Simulation summary

Pb<sub>2</sub>Cd<sub>2</sub>SeS<sub>3</sub> (I4/mmm) / LDA (remark: doubtful: the cell and its end members may not have kept one structure) / PbCdS<sub>2</sub>–PbCdSe<sub>2</sub> mixing energy (P4/mmm endmembers as reference): -3.362 meV per atom